Compound, Space group, Case, expt., Method, Remark, Result
ZrNiGeSi, Pmn21, -, -, DFT (PBEsol), -, DOS within ~0.2 eV of E_F 0.275 states/eV per atom; Hill shear modulus 51.75 GPa; modulus of elasticity (Hill average) 137.8 GPa; ν_VRH 0.331; polycrystalline longitudinal elastic wave velocity v_l 5.396 km/s; polycrystalline transverse sound velocity 2.712 km/s
Ti2Rh4SiGe, Cmmm, -0.75% biaxial strain in the (001) plane, -, HISS, -, DOS within ~0.2 eV of E_F 0.101 states/eV per atom; strain-induced change in total energy 2.766 meV per atom; avg. in-plane stress (+ = tension) -4.395 GPa
tetragonal ordered IrIn0.5Ga0.5, #123, -, -, LDA (VWN), -, DOS within ~0.2 eV of E_F 0.323 states/eV per atom
tetragonal Ti3MoAl2, #123, -, -, BLYP+SOC, -, DOS within ~0.2 eV of E_F 0.644 states/eV per atom
rhombohedral In4NPAs2, #160, -, -, optB88-vdW, -, DOS within ~0.2 eV of E_F 0.098 states/eV per atom
tetragonal V2Mn3Al, #123, -, -, PBEsol+SOC, doubtful, DOS within ~0.2 eV of E_F 0.801 states/eV per atom; max. atomic spin moment m_s 2.092 Bohr magnetons; maximum magnitude of the site-projected orbital moment 0.023 Bohr magnetons
Y2ZnAl, Fm-3m, -, -, DFT (PBEsol), -, DOS within ~0.2 eV of E_F 0.635 states/eV per atom; avg. Fermi velocity v_F 3.547 10⁵ m/s; polarization-averaged intraband plasma energy 3.256 eV; (ρλ)_avg over directions 19.52 10⁻¹⁶ Ω m²
tetragonal In3Sc2Os, #123, -, -, LDA (VWN), -, DOS within ~0.2 eV of E_F 0.527 states/eV per atom
tetragonal CuNiGaAl, #99, with the lattice vectors of PdNiGaAl, -, SCAN, -, DOS within ~0.2 eV of E_F 0.232 states/eV per atom; avg. Fermi velocity v_F 8.870 10⁵ m/s
B2 CoFe, Pm-3m, +1.2% biaxial strain in the (110) plane, unstrained CoFe (Pm-3m): ordered moment 2.9 μB (for Fe), r2SCAN+rVV10, -, DOS within ~0.2 eV of E_F 0.328 states/eV per atom; avg. Fermi velocity v_F 6.800 10⁵ m/s; spin polarisation near the Fermi level -21.20 %; max. atomic spin moment m_s 3.107 Bohr magnetons; strain-induced change in total energy 4.149 meV per atom; avg. in-plane stress (+ = tension) 4.883 GPa
orthorhombic Ru2AgCu3, #38, under 6 GPa pressure, -, r2SCAN+rVV10, -, DOS within ~0.2 eV of E_F 1.083 states/eV per atom
hexagonal Cu5In, #189, -, -, DFT-LDA, -, DOS within ~0.2 eV of E_F 0.285 states/eV per atom
tetragonal NiZnGe, #129, -, -, DFT-LDA, -, DOS within ~0.2 eV of E_F 0.522 states/eV per atom
rhombohedral Sc4S, #166, under 1 GPa pressure, -, LDA (VWN), -, DOS within ~0.2 eV of E_F 1.396 states/eV per atom
monoclinic PtAg2Cu3, #10, -, -, BLYP, -, DOS within ~0.2 eV of E_F 0.318 states/eV per atom
HfTe, P-6m2, -, -, GAM, doubtful: it relaxed to a cell whose proportions differ from the given one's by over 8%, DOS within ~0.2 eV of E_F 0.142 states/eV per atom
monoclinic CoInSi, #11, (010)-plane biaxial strain: +2%, -, vdW-DF3-opt2, -, DOS within ~0.2 eV of E_F 0.536 states/eV per atom
cubic Fe3PdO, #221, -, -, r2SCAN meta-GGA, -, DOS within ~0.2 eV of E_F 0.791 states/eV per atom; spin polarisation near the Fermi level -62.71 %; max. atomic spin moment m_s 2.867 Bohr magnetons
TaRhPtPd, I-4m2, -, -, optPBE-vdW, -, DOS within ~0.2 eV of E_F 0.618 states/eV per atom; avg. Fermi velocity v_F 3.789 10⁵ m/s
tetragonal bismuth oxytelluride, #139, (001)-plane biaxial strain: +1.6%, -, DFT-LDA, -, DOS within ~0.2 eV of E_F 0.069 states/eV per atom
tetragonal dinickel boride, #140, "uniaxial ε_[001] = +2.4%, ε_⊥ = 0", -, OFR2, -, DOS within ~0.2 eV of E_F 0.597 states/eV per atom; strain-induced change in total energy 5.468 meV per atom; uniaxial stress σ (positive in tension) 8.675 GPa
cubic CaCd2La, #225, -, -, vdW-DF-cx, -, DOS within ~0.2 eV of E_F 0.704 states/eV per atom; avg. Fermi velocity v_F 4.737 10⁵ m/s
tetragonal YPt2Zn, #123, -, -, N12, -, DOS within ~0.2 eV of E_F 0.453 states/eV per atom; avg. Fermi velocity v_F 6.033 10⁵ m/s
IrGaAl2, Cmcm, -, -, r2SCAN+rVV10, -, DOS within ~0.2 eV of E_F 0.234 states/eV per atom
cubic Ba2IrZnO6, #225, -, -, DFT (PBEsol), not the ground state, DOS within ~0.2 eV of E_F 0.382 states/eV per atom; spin polarisation near the Fermi level 36.09 %; Hill shear modulus 60.76 GPa; modulus of elasticity (Hill average) 159.4 GPa; elastic tensor component C11 197.2 GPa; elastic tensor component C12 112.9 GPa
tetragonal CaAg3Ga, #107, with the lattice vectors of SrAg3Ga, -, MS1, -, DOS within ~0.2 eV of E_F 0.402 states/eV per atom
tetragonal BaAg2Ge2, #139, -, -, r2SCAN meta-GGA, -, DOS within ~0.2 eV of E_F 0.349 states/eV per atom
La2NiPd, P4/mmm, -, -, mBEEF, -, DOS within ~0.2 eV of E_F 0.797 states/eV per atom
Sc4MgAg, P4/mmm, -, -, r2SCAN+SOC, -, DOS within ~0.2 eV of E_F 1.680 states/eV per atom
ZnZrNi2, P4/mmm, on the lattice of MgZrNi2, -, r2SCAN meta-GGA, -, DOS within ~0.2 eV of E_F 0.690 states/eV per atom; avg. Fermi velocity v_F 3.709 10⁵ m/s; polarization-averaged intraband plasma energy 4.614 eV; in-plane Drude plasma frequency 4.705 eV; unscreened plasma frequency along c 4.427 eV; (ρλ)_avg over directions 10.73 10⁻¹⁶ Ω m²
cubic ZrFe2Ga, #225, -, -, DFT (PBEsol), -, DOS within ~0.2 eV of E_F 1.091 states/eV per atom; avg. Fermi velocity v_F 1.915 10⁵ m/s; spin polarisation near the Fermi level -76.90 %; Hill shear modulus 89.79 GPa; modulus of elasticity (Hill average) 232.2 GPa; elastic tensor component C11 289.6 GPa
SnGe4C, I-4m2, "+1.5% biaxial strain in the (001) plane, other dimensions held", -, MS2, "doubtful: the average over energy may be far from the value at the Fermi level itself, and can even change the other way", DOS within ~0.2 eV of E_F 0.182 states/eV per atom